First-principles data

PBEsol gives La$_3$Al in Pm$\bar{3}$m, no. 221 a cell volume per atom of 29.1 Å³ per atom.
PBE, for the best-conducting or the mean polarisation gives BaSrZn in I4mm (wavelength: 633, thickness: 10) an E$_{pl}$ of the lowest plasmon mode (best-conducting or average polarization) of 8.04 eV.
PBEsol, Reuss's bound at 300 K gives Zr$_2$PN in P6$_3$/mmc, no. 194 a Reuss-averaged bulk modulus at 300 K (PBEsol) of 190 GPa.
r2SCAN gives Ti$_2$RuC in P4/mmm, no. 123 a calculated density of 6.74 g/cm³, an E$_{coh}$ of 6.52 eV per atom and a density of states at the Fermi energy of 0.459 per eV per atom.
r2SCAN gives Na$_3$O(NO$_2$) in Cmm2, no. 35 a magnetization M of 0.00 Bohr magnetons per atom.
r2SCAN gives CuAl$_8$ in I4/mmm, no. 139 a formation energy of -0.04 eV per atom.
r2SCAN gives CsSn2Br5 in I4/mcm a formation energy of -1.18 eV per atom.
r2SCAN gives LuYTl$_2$ in Fm$\bar{3}$m, no. 225 a cell volume per atom of 26.3 Å³ per atom.
r2SCAN predicts that KCu4Se4 in P-3m1 has a formation energy of -0.41 eV per atom.
DD-RSH-CAM with spin-orbit coupling gives CsNaCdSe$_2$ in I$\bar{4}$m2, no. 119 a calculated DD-RSH-CAM E$_g$(min. direct) − E$_g$(fundamental) of 0.00 eV.
derived from perturbation theory for the dielectric response (r2SCAN) predicts that BiSn$_2$Se$_3$Br in Cm, no. 8 has a maximum principal refractive index n$_{max}$ of 4.04 and a mean Born effective charge Z* of bismuth of 5.66 e.
r2SCAN, for the best-conducting or the mean polarisation predicts that ThIr$_3$B$_2$ in P6/mmm, no. 191 has an E$_{pl}$ of the lowest plasmon mode (best-conducting or average polarization) of 22.81 eV.
r2SCAN gives ordered K$_{0.5}$Na$_{0.5}$N$_3$ in P4/mcc, no. 124 a static dielectric constant ε$_0$ of 7.1.
r2SCAN predicts that platinum monoboride in P4/nmm, no. 129 has a calculated VBM–CBM gap of 0.00 eV.
Boltzmann equation in PET-MAD, on a structure that the potential relaxed and DFT didn't gives SrB2Se4 in Cccm (temperature: 300, grain: 50) a Tr(κ$_L$)/3 at 300 K (BTE, ML interatomic potential) of 3.95 W/m-K, a lattice thermal conductivity (LTC) along the highest-LTC direction, MLFF-based BTE, 300 K of 7.31 W/m-K, a phonon thermal conductivity κ$_{ph}$ in the direction where it is lowest, from the Boltzmann equation with an ML potential at 300 K of 2.13 W/m-K, a max/min LTC anisotropy at 300 K (MLIP-BTE) of 3.44, an average isotopically pure lattice thermal conductivity at 300 K (BTE, machine-learning potential) of 4.23 W/m-K and a phonon ⟨Γ/ω⟩ at 300 K (MLIP, BTE) of 1.3 %.
r2SCAN predicts that AgLuTe$_2$ in P$\bar{4}$2$_1$m, no. 113 has a static dielectric constant ε$_0$ of 17.9.
r2SCAN gives CaMg$_5$B$_4$ in P$\bar{6}$m2, no. 187 a magnetization M of 0.00 Bohr magnetons per atom.
r2SCAN gives sodium aluminum fluoride in Fm$\bar{3}$m, no. 225 a high-frequency dielectric constant ε$_∞$ of 1.82.
r2SCAN gives SrCu$_3$Zn$_2$ in P6/mmm, no. 191 a magnetization M of 0.00 Bohr magnetons per atom.
r2SCAN+rVV10 gives BaMn$_2$P$_2$ in I4/mmm, no. 139 a m$_e$* of 0.33 mₑ.
r2SCAN, averaged at 300 K predicts that As2Se3 in R-3m has a direction-averaged hole mass of 0.26 mₑ.
r2SCAN gives BaAuBi in P6$_3$/mmc, no. 194 a calculated density of 9.10 g/cm³, a decomposition energy (negative if stable) of -94 meV per atom, an E$_{coh}$ of 3.51 eV per atom and a density of states at the Fermi energy of 0.04 per eV per atom.
r2SCAN+rVV10 gives gallium germanium telluride in P$\bar{3}$m1, no. 164 a formation energy of -0.26 eV per atom.
r2SCAN predicts that BaCaTi$_2$O$_6$ in R3, no. 146 has a cell volume per atom of 12.3 Å³ per atom.